Relaxed structures from a DFT study of a Ga vacancy near the interface of pseudomorphic Al0.25Ga0.75N on GaN(0001)

They can include metastable forms and reference structures, such as a clean host or a free molecule. Learned potentials proposed many of the starting structures, and made any amorphous part.

A periodic cell (Al20Ga139N160, charge +1), relaxed in r2SCAN:
319
Lattice="12.7344 0 0 0 11.0283 0 0 0 25.7721" pbc="T T T"
N 3.182 1.841 0.664
N 6.366 1.842 0.713
N 9.548 1.839 0.668
N 12.732 1.842 0.711
N 1.589 4.596 0.704
N 4.775 4.596 0.712
N 7.955 4.596 0.714
N 11.143 4.595 0.712
N 3.182 7.356 0.713
N 6.366 7.354 0.669
N 9.549 7.356 0.715
N 12.733 7.354 0.667
N 1.592 10.111 0.713
N 4.772 10.11 0.713
N 7.959 10.11 0.714
N 11.139 10.11 0.714
Ga 1.595 0.924 1.335
Ga 4.77 0.924 1.337
Ga 7.962 0.923 1.339
Ga 11.133 0.923 1.337
Ga 0 3.679 1.346
Ga 3.18 3.673 1.334
Ga 6.366 3.676 1.349
Ga 9.547 3.67 1.337
Ga 1.585 6.436 1.335
Ga 4.78 6.438 1.337
Ga 7.952 6.437 1.339
Ga 11.145 6.438 1.337
Ga 3.182 9.194 1.349
Ga 6.366 9.187 1.339
Ga 12.732 9.188 1.337
Ga 9.548 9.192 1.351
N 1.592 0.922 3.291
N 4.771 0.922 3.292
N 7.959 0.921 3.293
N 11.14 0.921 3.292
N -0.001 3.677 3.297
N 3.182 3.675 3.29
N 6.365 3.677 3.3
N 9.55 3.675 3.292
N 1.588 6.435 3.29
N 4.775 6.435 3.292
N 7.955 6.435 3.294
N 11.143 6.435 3.292
N 3.182 9.191 3.3
N 6.365 9.189 3.293
N 9.549 9.191 3.301
N 12.733 9.189 3.292
Ga 3.182 1.839 3.933
Ga 6.365 1.838 3.93
Ga 9.549 1.839 3.934
Ga 12.733 1.838 3.929
Ga 1.591 4.596 3.93
Ga 4.773 4.596 3.93
Ga 7.958 4.597 3.93
Ga 11.141 4.596 3.93
Ga -0.001 7.353 3.933
Ga 3.182 7.352 3.93
Ga 6.366 7.353 3.934
Ga 9.549 7.352 3.93
Ga 1.589 10.11 3.929
Ga 4.775 10.111 3.93
Ga 7.956 10.111 3.931
Ga 11.141 10.11 3.93
N 0 1.838 5.884
N 3.183 1.838 5.886
N 6.366 1.838 5.885
N 9.55 1.838 5.886
N 1.591 4.595 5.884
N 4.774 4.595 5.884
N 7.959 4.595 5.885
N 11.142 4.595 5.884
N -0.001 7.352 5.886
N 3.183 7.352 5.884
N 6.366 7.352 5.886
N 9.551 7.352 5.885
N 1.591 10.11 5.884
N 4.775 10.11 5.884
N 7.958 10.109 5.885
N 11.142 10.11 5.884
Ga 1.591 0.919 6.522
Ga 4.775 0.919 6.522
Ga 7.958 0.919 6.523
Ga 11.142 0.919 6.522
Ga -0.001 3.676 6.522
Ga 3.183 3.676 6.522
Ga 6.367 3.676 6.522
Ga 9.55 3.676 6.523
Ga 1.592 6.433 6.522
Ga 4.774 6.433 6.523
Ga 7.959 6.433 6.522
Ga 11.142 6.433 6.523
Ga -0.001 9.191 6.522
Ga 3.183 9.19 6.521
Ga 6.367 9.191 6.523
Ga 9.55 9.19 6.522
N 1.591 0.918 8.476
N 4.775 0.918 8.476
N 7.958 0.918 8.476
N 11.142 0.918 8.476
N -0.001 3.675 8.477
N 3.183 3.675 8.475
N 6.366 3.675 8.478
N 9.55 3.676 8.476
N 1.591 6.432 8.475
N 4.774 6.432 8.476
N 7.958 6.432 8.476
N 11.142 6.432 8.476
N -0.001 9.19 8.475
N 3.183 9.19 8.477
N 6.366 9.19 8.476
N 9.55 9.19 8.478
Ga -0.001 1.836 9.114
Ga 3.183 1.837 9.112
Ga 6.367 1.836 9.114
Ga 9.55 1.837 9.112
Ga 1.592 4.595 9.113
Ga 4.774 4.595 9.114
Ga 7.959 4.595 9.114
Ga 11.141 4.595 9.114
Ga 3.183 7.35 9.113
Ga -0.001 7.351 9.111
Ga 6.367 7.352 9.111
Ga 9.55 7.35 9.114
Ga 1.59 10.108 9.113
Ga 4.775 10.109 9.114
Ga 7.957 10.109 9.115
Ga 11.143 10.108 9.114
N -0.001 1.834 11.069
N 3.184 1.836 11.063
N 6.367 1.834 11.069
N 9.55 1.837 11.064
N 1.594 4.595 11.067
N 4.773 4.595 11.068
N 7.961 4.595 11.069
N 11.14 4.595 11.069
N 3.183 7.348 11.068
N 9.55 7.349 11.069
N 0 7.351 11.063
N 6.368 7.352 11.063
N 1.589 10.107 11.068
N 4.777 10.109 11.069
N 7.956 10.11 11.07
N 11.145 10.109 11.069
Ga 1.593 0.917 11.705
Ga 4.774 0.918 11.708
Ga 7.96 0.919 11.71
Ga 11.14 0.918 11.707
Ga 0.001 3.674 11.696
Ga 3.183 3.673 11.707
Ga 6.367 3.674 11.697
Ga 9.55 3.672 11.707
Ga 1.59 6.431 11.707
Ga 4.777 6.433 11.705
Ga 7.957 6.433 11.708
Ga 11.143 6.433 11.706
Ga 0 9.186 11.708
Ga 3.183 9.188 11.697
Ga 6.367 9.187 11.709
Ga 9.55 9.189 11.698
N 0.001 3.674 13.644
N 6.367 3.674 13.644
N 3.182 9.187 13.645
N 9.549 9.189 13.645
N 1.622 0.931 13.663
N 4.744 0.934 13.667
N 7.989 0.937 13.67
N 11.11 0.934 13.666
N 3.183 3.638 13.666
N 9.55 3.639 13.667
N 1.561 6.446 13.667
N 7.928 6.45 13.668
N 4.807 6.451 13.663
N 11.172 6.451 13.664
N -0.001 9.151 13.668
N 6.366 9.154 13.668
Ga 0 1.833 14.278
Al 3.181 1.834 14.267
Ga 6.365 1.836 14.285
Al 9.551 1.837 14.273
Ga 1.593 4.592 14.284
Ga 4.776 4.595 14.279
Ga 7.958 4.594 14.283
Ga 11.142 4.595 14.277
Al 0 7.347 14.27
Ga 3.184 7.347 14.281
Al 6.367 7.351 14.27
Ga 9.55 7.352 14.284
Ga 1.591 10.105 14.286
Ga 4.774 10.106 14.284
Ga 7.958 10.108 14.285
Ga 11.142 10.107 14.285
N 3.178 1.83 16.157
N 9.551 1.839 16.168
N 0.001 1.865 16.23
N 6.363 1.872 16.244
N 1.566 4.572 16.249
N 4.81 4.582 16.231
N 7.928 4.577 16.241
N 11.17 4.582 16.231
N 12.732 7.345 16.163
N 3.188 7.382 16.235
N 6.369 7.354 16.166
N 9.55 7.388 16.241
N 1.62 10.084 16.244
N 4.741 10.088 16.242
N 7.989 10.093 16.242
N 11.111 10.089 16.241
Ga 1.595 0.918 16.842
Ga 4.762 0.922 16.844
Ga 7.964 0.924 16.845
Ga 11.138 0.922 16.846
Al 6.364 3.676 16.836
Ga 9.555 3.671 16.842
Al 12.733 3.67 16.838
Ga 4.783 6.436 16.841
Ga 7.953 6.437 16.843
Ga 11.148 6.436 16.845
Al 3.179 9.182 16.84
Ga 6.367 9.184 16.844
Al 9.549 9.191 16.84
Ga 12.732 9.174 16.847
Ga 3.185 3.667 16.855
Ga 1.587 6.422 16.864
N 3.382 3.526 18.743
N 12.557 3.581 18.686
N 6.387 3.678 18.736
N 3.189 9.201 18.738
N 9.542 9.19 18.734
N 1.616 0.928 18.804
N 4.746 0.922 18.803
N 7.989 0.941 18.805
N 11.092 0.922 18.805
N 9.54 3.643 18.802
N 4.817 6.458 18.804
N 7.925 6.456 18.804
N 11.164 6.459 18.806
N 1.56 6.658 18.755
N 6.371 9.153 18.803
N 12.716 9.163 18.805
Ga 0.001 1.841 19.417
Al 3.172 1.813 19.421
Ga 6.362 1.844 19.409
Al 9.549 1.841 19.41
Ga 4.775 4.609 19.42
Ga 7.954 4.609 19.419
Ga 11.159 4.615 19.426
Ga 3.192 7.347 19.422
Al 6.371 7.356 19.41
Ga 9.544 7.364 19.411
Al 12.711 7.358 19.422
Ga 1.587 10.097 19.409
Ga 4.777 10.093 19.419
Ga 7.963 10.11 19.41
Ga 11.121 10.106 19.415
N 3.179 1.83 21.306
N 9.545 1.842 21.299
N 6.366 7.355 21.3
N 12.723 7.36 21.309
N 6.363 1.879 21.366
N 12.725 1.867 21.371
N 4.814 4.583 21.372
N 7.922 4.582 21.371
N 11.159 4.584 21.375
N 3.19 7.398 21.375
N 9.546 7.394 21.37
N 1.62 10.09 21.369
N 4.744 10.091 21.371
N 7.988 10.094 21.368
N 11.101 10.091 21.372
N 1.556 4.586 21.568
Ga 3.187 3.669 21.942
Ga 1.59 0.921 21.975
Ga 4.769 0.923 21.975
Ga 7.961 0.925 21.972
Ga 11.126 0.921 21.974
Al 6.367 3.677 21.974
Ga 9.541 3.67 21.976
Al 12.71 3.667 21.953
Ga 4.783 6.442 21.979
Ga 7.95 6.441 21.977
Ga 11.141 6.441 21.98
Ga 1.583 6.451 21.951
Al 3.182 9.197 21.976
Ga 6.367 9.185 21.977
Al 9.544 9.192 21.977
Ga 12.727 9.19 21.976
N 1.622 0.939 23.931
N 4.74 0.939 23.93
N 7.99 0.942 23.929
N 11.102 0.941 23.93
N 3.187 3.637 23.931
N 9.545 3.638 23.931
N 6.366 3.678 23.867
N 12.724 3.675 23.87
N 1.556 6.466 23.937
N 4.809 6.457 23.933
N 7.921 6.455 23.932
N 11.171 6.457 23.935
N 3.182 9.195 23.868
N 6.365 9.152 23.932
N 9.546 9.192 23.869
N 12.729 9.157 23.932
Al 3.182 1.833 24.536
Ga 6.365 1.844 24.533
Al 9.546 1.84 24.542
Ga 12.73 1.837 24.53
Ga 1.585 4.596 24.514
Ga 4.781 4.596 24.53
Ga 7.952 4.596 24.534
Ga 11.137 4.598 24.531
Ga 3.185 7.363 24.532
Al 6.367 7.356 24.544
Ga 9.544 7.361 24.536
Al 12.726 7.36 24.539
Ga 1.592 10.107 24.534
Ga 4.771 10.109 24.534
Ga 7.959 10.111 24.534
Ga 11.132 10.11 24.534

A periodic cell (Al20Ga139N160, charge +2, net moment 1 μB), relaxed in r2SCAN:
319
Lattice="12.7344 0 0 0 11.0283 0 0 0 25.7721" pbc="T T T"
N 0.027 7.332 0.636
N 0.019 1.833 0.697
N 3.202 1.825 0.668
N 6.386 1.826 0.721
N 9.57 1.826 0.67
N 1.609 4.579 0.688
N 4.795 4.58 0.71
N 7.98 4.582 0.716
N 11.171 4.577 0.691
N 3.193 7.335 0.688
N 6.386 7.339 0.669
N 9.573 7.34 0.71
N 1.609 10.093 0.712
N 4.789 10.091 0.716
N 7.98 10.096 0.716
N 11.162 10.094 0.712
Ga 1.613 0.909 1.341
Ga 4.787 0.907 1.348
Ga 11.158 0.91 1.341
Ga 3.201 3.657 1.341
Ga 9.575 3.659 1.343
Ga 1.604 6.419 1.336
Ga 4.794 6.425 1.337
Ga 7.973 6.425 1.347
Ga 11.173 6.421 1.331
Ga 0.018 9.163 1.337
Ga 6.385 9.171 1.347
Ga 7.983 0.909 1.351
Ga 0.021 3.665 1.352
Ga 6.386 3.664 1.359
Ga 3.198 9.17 1.35
Ga 9.569 9.178 1.357
N 1.603 0.912 3.291
N 4.784 0.912 3.297
N 7.974 0.913 3.299
N 11.155 0.913 3.292
N 0.013 3.668 3.297
N 3.193 3.667 3.291
N 6.379 3.669 3.304
N 9.566 3.667 3.293
N 1.601 6.423 3.287
N 4.786 6.427 3.289
N 7.97 6.426 3.296
N 11.159 6.424 3.284
N 0.011 9.175 3.289
N 3.194 9.179 3.297
N 6.379 9.181 3.296
N 9.563 9.182 3.302
Ga 0.012 1.83 3.935
Ga 3.193 1.831 3.938
Ga 6.378 1.83 3.935
Ga 9.565 1.831 3.94
Ga 1.604 4.588 3.936
Ga 4.784 4.589 3.933
Ga 7.973 4.588 3.935
Ga 11.155 4.589 3.935
Ga 0.012 7.342 3.936
Ga 3.193 7.342 3.933
Ga 6.377 7.344 3.935
Ga 9.565 7.342 3.932
Ga 1.601 10.101 3.93
Ga 4.786 10.101 3.933
Ga 7.97 10.102 3.936
Ga 11.156 10.102 3.932
N 0.005 1.837 5.89
N 3.187 1.836 5.892
N 6.372 1.835 5.888
N 9.557 1.837 5.894
N 1.596 4.592 5.89
N 4.778 4.592 5.888
N 7.966 4.592 5.89
N 11.149 4.592 5.89
N 0.005 7.348 5.89
N 3.187 7.348 5.887
N 6.371 7.349 5.888
N 9.558 7.348 5.888
N 1.596 10.108 5.886
N 4.78 10.107 5.887
N 7.963 10.107 5.889
N 11.149 10.109 5.887
Ga 1.594 0.918 6.526
Ga 4.78 0.916 6.522
Ga 7.962 0.917 6.523
Ga 11.149 0.918 6.526
Ga 0.004 3.674 6.529
Ga 3.187 3.675 6.526
Ga 6.371 3.674 6.522
Ga 9.556 3.676 6.527
Ga 1.597 6.429 6.526
Ga 4.779 6.431 6.521
Ga 7.963 6.431 6.521
Ga 11.146 6.429 6.526
Ga 0.005 9.189 6.519
Ga 3.188 9.188 6.521
Ga 6.37 9.188 6.522
Ga 9.555 9.188 6.52
N 1.587 0.924 8.487
N 4.774 0.923 8.479
N 7.955 0.923 8.48
N 11.144 0.925 8.488
N 3.178 3.681 8.487
N 6.364 3.678 8.481
N 9.55 3.682 8.489
N 12.732 3.679 8.494
N 1.591 6.432 8.486
N 4.774 6.436 8.477
N 7.955 6.436 8.478
N 11.139 6.432 8.487
N 3.182 9.194 8.48
N 6.364 9.193 8.479
N 9.548 9.194 8.479
N 12.733 9.194 8.476
Ga 3.184 1.841 9.108
Ga 6.363 1.841 9.114
Ga 9.545 1.84 9.107
Ga 12.733 1.843 9.125
Ga 1.588 4.597 9.123
Ga 4.773 4.601 9.11
Ga 7.952 4.601 9.11
Ga 11.141 4.597 9.123
Ga 3.185 7.355 9.108
Ga 6.363 7.356 9.109
Ga 9.544 7.355 9.106
Ga 12.732 7.358 9.104
Ga 1.589 10.112 9.108
Ga 4.775 10.115 9.111
Ga 7.954 10.113 9.109
Ga 11.141 10.111 9.106
N 3.179 1.846 11.069
N 6.355 1.847 11.078
N 9.537 1.844 11.067
N 12.728 1.851 11.107
N 1.579 4.601 11.102
N 4.764 4.606 11.071
N 7.944 4.606 11.074
N 11.136 4.6 11.103
N 3.182 7.359 11.069
N 6.356 7.36 11.069
N 9.536 7.359 11.068
N 12.726 7.365 11.062
N 1.584 10.119 11.07
N 4.771 10.123 11.073
N 7.946 10.12 11.071
N 11.135 10.117 11.068
Ga 1.6 0.922 11.699
Ga 4.765 0.929 11.712
Ga 7.944 0.927 11.703
Ga 11.121 0.922 11.691
Ga 3.185 3.679 11.698
Ga 6.35 3.686 11.7
Ga 9.524 3.678 11.691
Ga 12.726 3.687 11.727
Ga 4.769 6.439 11.709
Ga 7.943 6.444 11.702
Ga 1.585 6.458 11.69
Ga 11.132 6.458 11.686
Ga 3.18 9.2 11.688
Ga 6.356 9.196 11.703
Ga 9.537 9.201 11.686
Ga 12.726 9.202 11.696
N 3.179 9.206 13.639
N 9.53 9.208 13.641
N 1.629 0.941 13.675
N 11.084 0.94 13.663
N 4.725 0.957 13.685
N 7.969 0.951 13.671
N 3.179 3.65 13.669
N 9.508 3.649 13.664
N 6.336 3.69 13.662
N 1.553 6.488 13.653
N 4.793 6.451 13.679
N 7.909 6.462 13.671
N 11.151 6.485 13.655
N 6.351 9.166 13.67
N 12.722 9.174 13.662
N 12.718 3.694 13.786
Ga 12.723 1.772 14.223
Ga 1.65 4.663 14.237
Ga 11.051 4.652 14.214
Al 9.525 1.846 14.263
Al 3.176 1.862 14.294
Ga 6.35 1.852 14.288
Ga 4.753 4.605 14.313
Ga 7.917 4.612 14.283
Ga 3.183 7.377 14.283
Al 6.348 7.366 14.27
Ga 9.52 7.378 14.272
Al 12.722 7.375 14.258
Ga 1.589 10.105 14.277
Ga 4.765 10.126 14.281
Ga 7.938 10.124 14.276
Ga 11.123 10.109 14.274
N 12.707 7.373 16.143
N 3.158 1.89 16.215
N 9.536 1.856 16.167
N 12.724 1.867 16.237
Al 12.712 3.703 16.21
N 1.548 4.631 16.23
N 11.118 4.608 16.226
N 3.179 7.408 16.226
N 6.346 7.365 16.169
N 9.527 7.407 16.236
N 1.612 10.101 16.239
N 4.733 10.12 16.241
N 7.973 10.112 16.238
N 11.097 10.114 16.238
N 6.35 1.894 16.252
N 4.734 4.575 16.303
N 7.886 4.59 16.253
Ga 1.597 0.919 16.832
Ga 7.942 0.936 16.842
Ga 11.115 0.937 16.824
Ga 9.508 3.681 16.818
Ga 7.929 6.457 16.837
Ga 11.134 6.475 16.808
Al 3.182 9.201 16.837
Ga 6.351 9.201 16.838
Al 9.531 9.213 16.823
Ga 12.72 9.194 16.838
Ga 4.757 0.943 16.852
Ga 3.082 3.713 16.93
Al 6.319 3.689 16.856
Ga 1.567 6.49 16.901
Ga 4.756 6.456 16.851
N 3.22 9.225 18.724
N 9.538 9.224 18.72
N 1.642 0.912 18.793
N 4.737 0.973 18.811
N 7.994 0.966 18.803
N 11.122 0.99 18.792
N 6.298 3.691 18.753
N 9.53 3.655 18.788
N 4.808 6.465 18.807
N 7.918 6.467 18.8
N 11.159 6.487 18.772
N 1.555 6.626 18.759
N 6.37 9.171 18.799
N 12.7 9.191 18.798
N 2.991 3.682 19.051
Ga 6.361 1.858 19.427
Al 9.546 1.853 19.419
Ga 7.876 4.617 19.413
Al 0.03 7.361 19.378
Ga 3.159 7.358 19.372
Al 6.356 7.373 19.409
Ga 9.512 7.414 19.404
Ga 1.616 10.035 19.399
Ga 4.78 10.121 19.413
Ga 7.951 10.13 19.412
Ga 11.119 10.098 19.413
Ga 0.046 1.571 19.508
Al 3.177 1.787 19.469
Ga 4.736 4.651 19.474
Ga 10.863 4.788 19.493
N 1.703 3.995 19.692
N 1.699 4.375 21.088
N 3.222 1.772 21.331
N 9.571 1.828 21.296
N 11.218 4.559 21.326
N 0.016 7.327 21.271
N 6.393 7.342 21.294
N 3.223 7.375 21.341
N 0.018 1.821 21.37
N 6.39 1.866 21.377
N 4.859 4.57 21.4
N 7.96 4.567 21.361
N 9.572 7.379 21.354
N 1.643 10.062 21.355
N 4.769 10.069 21.367
N 8.01 10.083 21.363
N 11.122 10.076 21.362
Ga 1.632 6.418 21.843
Al 0.045 3.629 21.896
Ga 1.647 0.87 22.014
Ga 4.816 0.88 22.002
Ga 7.979 0.907 21.986
Ga 11.124 0.89 22.003
Ga 3.292 3.596 21.989
Ga 9.56 3.639 21.994
Al 6.408 3.661 21.995
Ga 4.811 6.437 21.988
Ga 7.969 6.431 21.982
Ga 11.179 6.454 21.984
Ga 0.02 9.162 21.971
Al 3.21 9.167 21.97
Ga 6.39 9.168 21.982
Al 9.561 9.18 21.981
N 0.044 3.665 23.782
N 1.581 6.399 23.825
N 1.649 0.915 23.939
N 4.769 0.917 23.942
N 8.019 0.925 23.931
N 11.131 0.924 23.933
N 3.212 3.612 23.916
N 9.583 3.622 23.923
N 6.4 3.659 23.875
N 4.836 6.439 23.93
N 7.948 6.439 23.927
N 11.197 6.432 23.913
N 0.021 9.127 23.915
N 6.391 9.135 23.929
N 3.202 9.17 23.857
N 9.572 9.175 23.863
Ga 0.026 1.833 24.527
Ga 1.618 4.572 24.517
Ga 4.811 4.581 24.541
Ga 7.982 4.583 24.549
Ga 11.186 4.574 24.519
Al 0.034 7.321 24.511
Ga 3.197 7.328 24.51
Ga 9.571 7.343 24.542
Ga 1.616 10.077 24.545
Ga 4.792 10.082 24.546
Ga 7.984 10.092 24.545
Ga 11.162 10.083 24.544
Al 3.212 1.813 24.555
Ga 6.393 1.826 24.553
Al 9.572 1.821 24.556
Al 6.39 7.34 24.552

A periodic cell (Al20Ga139N160, charge +3), relaxed in r2SCAN:
319
Lattice="12.7344 0 0 0 11.0283 0 0 0 25.7721" pbc="T T T"
N 0.019 1.847 0.691
N 3.201 1.838 0.662
N 6.387 1.836 0.72
N 9.569 1.837 0.669
N 1.608 4.592 0.678
N 4.794 4.589 0.709
N 7.98 4.591 0.716
N 11.173 4.587 0.688
N 0.02 7.348 0.662
N 6.386 7.348 0.672
N 3.198 7.35 0.714
N 9.571 7.35 0.713
N 1.609 10.105 0.715
N 4.789 10.103 0.719
N 7.979 10.105 0.717
N 11.16 10.107 0.716
Ga 1.613 0.923 1.346
Ga 11.157 0.924 1.348
Ga 3.2 3.668 1.347
Ga 9.574 3.667 1.348
Ga 1.602 6.43 1.349
Ga 11.165 6.429 1.347
Ga 4.787 0.92 1.354
Ga 7.983 0.918 1.357
Ga 0.021 3.675 1.357
Ga 6.387 3.672 1.365
Ga 4.801 6.432 1.354
Ga 7.972 6.434 1.356
Ga 0.016 9.182 1.356
Ga 3.199 9.19 1.369
Ga 6.385 9.181 1.356
Ga 9.567 9.188 1.367
N 1.603 0.921 3.291
N 4.783 0.92 3.298
N 7.974 0.92 3.301
N 11.155 0.921 3.293
N 0.014 3.676 3.296
N 3.192 3.675 3.291
N 6.379 3.676 3.305
N 9.567 3.675 3.294
N 1.6 6.43 3.291
N 4.787 6.433 3.297
N 7.97 6.433 3.299
N 11.157 6.43 3.292
N 0.011 9.185 3.299
N 3.193 9.188 3.307
N 6.378 9.188 3.299
N 9.563 9.189 3.306
Ga 0.012 1.838 3.941
Ga 3.192 1.838 3.944
Ga 6.378 1.837 3.941
Ga 9.564 1.839 3.945
Ga 1.603 4.594 3.943
Ga 4.784 4.594 3.941
Ga 7.973 4.594 3.941
Ga 11.155 4.594 3.942
Ga 0.01 7.349 3.944
Ga 3.193 7.349 3.941
Ga 9.563 7.349 3.941
Ga 6.378 7.352 3.944
Ga 1.601 10.111 3.941
Ga 4.787 10.109 3.942
Ga 7.969 10.109 3.942
Ga 11.154 10.111 3.941
N 0.005 1.841 5.893
N 3.186 1.84 5.894
N 6.371 1.839 5.89
N 9.557 1.84 5.896
N 1.595 4.595 5.894
N 4.777 4.595 5.891
N 7.966 4.595 5.892
N 11.149 4.595 5.894
N 0.005 7.351 5.894
N 3.186 7.352 5.891
N 6.371 7.353 5.892
N 9.557 7.351 5.892
N 1.596 10.113 5.891
N 4.78 10.111 5.891
N 7.963 10.11 5.892
N 11.148 10.113 5.892
Ga 1.594 0.922 6.531
Ga 4.779 0.92 6.526
Ga 7.962 0.92 6.526
Ga 11.149 0.922 6.531
Ga 0.004 3.677 6.534
Ga 3.186 3.678 6.532
Ga 6.371 3.676 6.525
Ga 9.556 3.679 6.532
Ga 1.596 6.432 6.531
Ga 4.779 6.434 6.525
Ga 7.962 6.434 6.525
Ga 11.146 6.432 6.531
Ga 0.004 9.192 6.524
Ga 3.188 9.192 6.525
Ga 6.37 9.191 6.527
Ga 9.555 9.192 6.525
N 1.586 0.925 8.491
N 4.773 0.922 8.482
N 7.954 0.922 8.482
N 11.144 0.925 8.491
N 3.177 3.681 8.491
N 6.363 3.678 8.483
N 9.55 3.682 8.492
N 12.732 3.679 8.498
N 1.59 6.431 8.49
N 4.773 6.435 8.48
N 7.954 6.436 8.481
N 11.139 6.431 8.49
N 3.182 9.194 8.483
N 6.364 9.193 8.482
N 9.548 9.194 8.482
N 12.732 9.193 8.479
Ga 3.184 1.84 9.11
Ga 6.363 1.841 9.114
Ga 9.544 1.84 9.107
Ga 12.732 1.843 9.127
Ga 1.587 4.597 9.126
Ga 4.773 4.6 9.11
Ga 7.952 4.6 9.11
Ga 11.141 4.596 9.125
Ga 3.185 7.355 9.109
Ga 6.362 7.356 9.11
Ga 9.543 7.355 9.107
Ga 12.732 7.357 9.104
Ga 1.589 10.111 9.108
Ga 4.774 10.114 9.112
Ga 7.953 10.113 9.11
Ga 11.14 10.11 9.107
N 3.179 1.842 11.07
N 6.355 1.843 11.078
N 9.537 1.84 11.068
N 12.728 1.847 11.113
N 1.578 4.597 11.108
N 4.764 4.602 11.072
N 7.944 4.602 11.074
N 11.136 4.596 11.109
N 3.181 7.355 11.07
N 6.355 7.356 11.07
N 9.535 7.355 11.069
N 12.725 7.362 11.063
N 1.583 10.114 11.071
N 4.771 10.118 11.075
N 7.945 10.115 11.072
N 11.135 10.112 11.069
Ga 1.6 0.916 11.695
Ga 4.766 0.923 11.707
Ga 7.944 0.922 11.698
Ga 11.119 0.916 11.687
Ga 3.186 3.674 11.694
Ga 6.351 3.682 11.695
Ga 9.523 3.673 11.688
Ga 12.725 3.682 11.727
Ga 4.769 6.436 11.706
Ga 7.943 6.44 11.699
Ga 1.585 6.455 11.687
Ga 11.131 6.455 11.684
Ga 3.18 9.194 11.686
Ga 6.356 9.191 11.7
Ga 9.536 9.196 11.682
Ga 12.726 9.198 11.694
N 3.179 9.197 13.641
N 9.529 9.2 13.64
N 1.63 0.93 13.673
N 4.727 0.947 13.683
N 7.969 0.943 13.669
N 11.081 0.929 13.662
N 3.182 3.641 13.668
N 9.507 3.641 13.663
N 6.337 3.682 13.66
N 4.792 6.445 13.68
N 1.553 6.483 13.652
N 7.909 6.455 13.671
N 11.15 6.481 13.655
N 6.351 9.158 13.67
N 12.722 9.166 13.664
N 12.716 3.685 13.811
Ga 12.721 1.753 14.214
Ga 1.656 4.66 14.224
Ga 11.041 4.65 14.207
Al 3.177 1.849 14.281
Ga 6.351 1.843 14.278
Al 9.523 1.838 14.255
Ga 4.757 4.598 14.301
Ga 7.917 4.605 14.276
Ga 3.183 7.369 14.28
Al 6.347 7.358 14.265
Ga 9.518 7.371 14.266
Al 12.722 7.368 14.255
Ga 1.589 10.094 14.272
Ga 4.765 10.116 14.274
Ga 7.937 10.116 14.268
Ga 11.122 10.098 14.267
N 12.71 7.361 16.146
N 9.534 1.846 16.162
N 3.159 1.87 16.207
N 6.351 1.883 16.246
N 12.722 1.853 16.233
Al 12.71 3.691 16.156
N 1.549 4.618 16.222
N 7.888 4.581 16.249
N 11.117 4.601 16.224
N 3.174 7.395 16.231
N 6.344 7.353 16.169
N 9.526 7.396 16.235
N 1.611 10.09 16.241
N 4.732 10.106 16.239
N 7.972 10.102 16.235
N 11.095 10.099 16.235
N 4.738 4.566 16.3
Ga 1.593 0.909 16.816
Ga 4.763 0.928 16.832
Ga 7.943 0.925 16.831
Ga 11.111 0.923 16.805
Al 6.324 3.677 16.843
Ga 9.51 3.672 16.805
Ga 4.755 6.446 16.842
Ga 7.929 6.446 16.828
Ga 11.133 6.465 16.8
Al 3.181 9.189 16.83
Ga 6.352 9.19 16.828
Al 9.528 9.201 16.814
Ga 12.719 9.183 16.828
Ga 3.089 3.695 16.879
Ga 1.565 6.47 16.894
N 6.309 3.677 18.745
N 3.216 9.204 18.727
N 9.53 9.209 18.715
N 1.64 0.904 18.791
N 4.747 0.955 18.797
N 7.992 0.955 18.797
N 11.103 0.96 18.779
N 9.53 3.643 18.781
N 4.8 6.451 18.811
N 7.915 6.456 18.798
N 11.159 6.484 18.773
N 1.55 6.575 18.766
N 6.37 9.158 18.794
N 12.703 9.174 18.799
N 3.007 3.667 19.014
Ga 6.369 1.846 19.418
Al 9.54 1.843 19.41
Ga 7.884 4.608 19.404
Al 0.033 7.346 19.371
Ga 3.147 7.337 19.365
Al 6.357 7.364 19.404
Ga 9.506 7.405 19.398
Ga 1.616 10.02 19.393
Ga 4.786 10.102 19.401
Ga 7.949 10.122 19.404
Ga 11.107 10.074 19.398
Ga 0.017 1.503 19.493
Al 3.195 1.736 19.454
Ga 4.778 4.643 19.468
Ga 10.852 4.785 19.475
N 1.768 3.956 19.642
N 1.724 4.137 20.91
N 0.007 1.812 21.349
N 3.235 1.761 21.316
N 9.568 1.834 21.288
N 11.213 4.572 21.313
N 6.389 7.345 21.293
N 0.001 7.352 21.278
N 3.229 7.396 21.35
N 6.394 1.873 21.37
N 4.875 4.583 21.393
N 7.963 4.572 21.354
N 9.57 7.382 21.352
N 1.642 10.067 21.356
N 4.783 10.078 21.358
N 8.009 10.086 21.358
N 11.107 10.085 21.352
Al 12.727 3.611 21.875
Ga 1.647 0.878 22.012
Ga 4.836 0.881 22.002
Ga 7.98 0.909 21.985
Ga 11.107 0.894 22.003
Ga 3.35 3.579 21.977
Ga 9.552 3.642 21.992
Al 6.424 3.664 21.997
Ga 4.821 6.445 22.001
Ga 7.968 6.435 21.982
Ga 11.163 6.458 21.994
Ga 1.612 6.74 22.031
Al 3.233 9.212 21.976
Ga 6.397 9.17 21.984
Al 9.553 9.182 21.982
Ga 12.726 9.216 21.98
N 0.052 3.681 23.753
N 1.649 0.928 23.931
N 4.77 0.931 23.937
N 8.02 0.935 23.927
N 11.13 0.937 23.928
N 3.208 3.629 23.891
N 9.586 3.632 23.919
N 6.4 3.669 23.873
N 1.578 6.447 23.898
N 7.947 6.447 23.924
N 11.197 6.445 23.918
N 4.835 6.451 23.936
N 0.017 9.144 23.919
N 6.39 9.144 23.929
N 3.204 9.185 23.859
N 9.572 9.184 23.863
Ga 0.026 1.844 24.526
Ga 1.617 4.578 24.516
Ga 4.815 4.591 24.548
Ga 11.185 4.585 24.522
Al 3.212 1.824 24.553
Ga 6.397 1.836 24.558
Al 9.57 1.833 24.559
Ga 7.983 4.593 24.554
Al 0.003 7.353 24.559
Ga 3.23 7.362 24.561
Al 6.396 7.351 24.56
Ga 9.564 7.355 24.55
Ga 1.617 10.093 24.555
Ga 4.799 10.099 24.556
Ga 7.983 10.103 24.551
Ga 11.153 10.1 24.555
